Computed values

C$_{8}$H$_{8}$Br$_{2}$F$_{2}$ (P2$_{1}$/c, monoclinic) by r²SCAN+rVV10 → formation energy -0.2 eV/atom
LaMgIr$_{4}$ (F$\bar{4}$3m, cubic) by DFT (r2SCAN) → nearest neighbours (Ir–Ir) 2.66 Å, nearest neighbours (La–Ir) 3.13 Å, nearest neighbours (Mg–Ir) 3.13 Å
NiAs-type VP (P6$_{3}$/mmc, hexagonal) by DFT (r2SCAN) → mean Bader basin volume (V) 9.5 Å³, mean Bader basin volume (P) 18.5 Å³
CaHf2P3 (P-3m1) by DFT (r2SCAN) → states at Fermi level with spin-orbit coupling 0.24 per eV per atom, cohesive energy with spin-orbit coupling 5.49 eV/atom
Hg5O4Br2 (Ibam) by hybrid DFT (HSE06) → calculated least direct gap 1.16 eV, calculated band gap with spin-orbit coupling 1.08 eV, calculated least direct gap with spin-orbit coupling 1.13 eV
Zn$_{2}$MnF$_{6}$ (R3, rhombohedral) by r²SCAN+U shifted to the HSE06 gap → refractive index at 589 nm (across c) 1.50, refractive index at 589 nm (along c) 1.49
Li2PuO4 (Pnma) by r²SCAN+U → calculated least direct gap 1.13 eV, calculated band gap with spin-orbit coupling 1.11 eV
Sr₄AsBr₅ (C2/m) by r²SCAN+rVV10 → mean Bader charge (Sr) 1.53 e, mean Bader charge (As) -2.01 e, mean Bader charge (Br) -0.82 e
Ca$_{2}$CoNpO$_{6}$ (P2$_{1}$/c, monoclinic) by r²SCAN+U → hole mass (along b) 16 m_e, hole mass (at 22° from [101]) 25 m_e, hole mass (at 12° from [10−1]) 38 m_e
Ba8Sr2Ca (C2/m) by DFT (r2SCAN) → mean Bader charge (Ba) 0.21 e, mean Bader charge (Sr) -0.31 e, mean Bader charge (Ca) -1.05 e
BaAg$_{2}$ScSe$_{4}$ (I222, orthorhombic) by r²SCAN+rVV10 → nearest neighbours (Ag–Se) 2.56 Å, nearest neighbours (Sc–Se) 2.57 Å, nearest neighbours (Ba–Se) 3.31 Å
BaCeV₂O₈ (P3̄m1) by DFT (r2SCAN) → mean Bader basin volume (Ba) 25.2 Å³, mean Bader basin volume (Ce) 16.5 Å³, mean Bader basin volume (V) 7.7 Å³, mean Bader basin volume (O) 18.3 Å³
SmIrGe$_{2}$ (Immm, orthorhombic) by DFT (r2SCAN) → elastic constant (C44) 72.3 GPa, elastic constant (C55) 44.2 GPa, elastic constant (C66) 66.6 GPa
O3-NaRhO$_{2}$ by DFT (r2SCAN) → electron effective mass 0.97 m_e
Mg$_{14}$GaSn (P4/mmm, tetragonal) by DFT (r2SCAN) → formation energy 0.0 eV/atom
CaNiPt$_{3}$B (Cmmm, orthorhombic) by DFT (r2SCAN) → states at Fermi level with spin-orbit coupling 0.47 per eV per atom, cohesive energy with spin-orbit coupling 5.33 eV/atom
Nb$_{2}$OTe$_{4}$Cl$_{10}$ (P$\bar{1}$, triclinic) by r²SCAN+rVV10 → electron effective mass 1.60 m_e
SrAgZn$_{2}$F$_{8}$ (I$\bar{4}$, tetragonal) by DFT (r2SCAN) → energy above hull 92 meV/atom, cohesive energy 3.82 eV/atom, density 4.95 g/cm³
ZrTiMoO$_{6}$ (Pc, monoclinic) by r²SCAN+U → bulk over shear modulus 2.23, longitudinal sound speed 8.26 km/s, transverse sound speed 4.38 km/s, mean sound speed 4.89 km/s, Debye temperature 642 K, minimum lattice thermal conductivity 1.8 W/(m K)
LaRhAg (Cmcm, orthorhombic) by DFT (r2SCAN) → width of hyperbolic range 0.00 eV, mean interband ε2 from 800 to 2500 nm 35
Ag$_{2}$MgTiSe$_{4}$ (I$\bar{4}$, tetragonal) by r²SCAN+rVV10 → electron mass (in the ab plane) 1.2 m_e, electron mass (along c) 2.3 m_e
CdSeCl (P2/m, monoclinic) by r²SCAN+rVV10 shifted to the HSE06 gap → refractive index at long wavelengths 2.18, electronic permittivity 4.76, refractive index at 589 nm 2.32, birefringence at long wavelengths 0.199, birefringence at 589 nm 0.262, onset of direct absorption at 1 per μm 2.65 eV
ScMgPtZn (F-43m) by DFT (r2SCAN) → elastic constant (C11) 137 GPa, elastic constant (C12) 91.0 GPa, elastic constant (C44) 69.0 GPa
GdCoRu (Imma) by DFT (r2SCAN) → nearest neighbours (Co–Ru) 2.59 Å, nearest neighbours (Gd–Co) 2.97 Å